LDA predicts that a 2D form of 1T-HfS₂ in P3̄m1, No. 164 (2-layer-thick film) has a calculated band gap Eg of 1.06 eV. As measured, HfS2 (P-3m1) has a band gap of 1.96 eV (n-type).